First-principles data

When melt-quenched amorphous 78HfO2–13.4Al2O3–8.5Sc2O3 (mol%) is calculated with r2SCAN with HSE06's shift (remark: a learned potential made the glass), the calculated optical band gap (Tauc) is 5.53 eV and the real part of the refractive index at 633 nm is 2.033.
We ran r2SCAN with HSE06's shift on melt-quenched amorphous 86TiO2–8BaO–6ZrO2 (mol%) (remark: a learned potential made the glass) and found that its calculated optical band gap (Tauc) is 4.06 eV and its real part of the refractive index at 633 nm is 2.346.
When melt-quenched amorphous As14Si6Se59S21 is calculated with r2SCAN with HSE06's shift (remark: a learned potential made the glass; this method failed a lab check: Tauc gap, between like materials), the calculated optical band gap (Tauc) is 1.74 eV.
We ran r2SCAN with HSE06's shift on melt-quenched amorphous 67.4HfO2–16.3La2O3–9.3SiO2–7BaO (mol%) (remark: a learned potential made the glass) and found that its calculated optical band gap (Tauc) is 5.56 eV and its real part of the refractive index at 633 nm is 1.997.
When melt-quenched amorphous Ge32Te28Se22S18 is calculated with r2SCAN with HSE06's shift (remark: a learned potential made the glass; this method failed a lab check: Tauc gap, between like materials), the calculated optical band gap (Tauc) is 1.07 eV.
When amorphous As30Ge12S32Te26 is calculated with r2SCAN with HSE06's shift (remark: a learned potential made the glass; this method failed a lab check: Tauc gap, between like materials), the calculated optical band gap (Tauc) is 1.01 eV.
We ran r2SCAN with HSE06's shift on melt-quenched amorphous 56SnO2–24MgO–20WO3 (mol%) (remark: a learned potential made the glass) and found that its calculated optical band gap (Tauc) is 3.66 eV and its real part of the refractive index at 633 nm is 1.963.
When amorphous Ge50As17Se24S9 is calculated with r2SCAN with HSE06's shift (remark: a learned potential made the glass; this method failed a lab check: Tauc gap, between like materials), the calculated optical band gap (Tauc) is 0.545 eV.
When amorphous Sn39In31Si30 oxide is calculated with r2SCAN with HSE06's shift (remark: a learned potential made the glass), the calculated optical band gap (Tauc) is 2.91 eV and the real part of the refractive index at 633 nm is 1.881.
We ran r2SCAN with HSE06's shift on melt-quenched amorphous 46.7HfO2–16.7La2O3–16.7Y2O3–20TiO2 (mol%) (remark: a learned potential made the glass) and found that its calculated optical band gap (Tauc) is 4.67 eV and its real part of the refractive index at 633 nm is 2.075.
We ran r2SCAN with HSE06's shift on melt-quenched amorphous Sb30As10Te42Se18 (remark: a learned potential made the glass; this method failed a lab check: Tauc gap, between like materials) and found that its calculated optical band gap (Tauc) is 0.752 eV.
We ran r2SCAN with HSE06's shift on melt-quenched amorphous Hf0.56Si0.27Al0.17O1.748N0.112 (remark: a learned potential made the glass) and found that its calculated optical band gap (Tauc) is 5.11 eV and its real part of the refractive index at 633 nm is 1.920.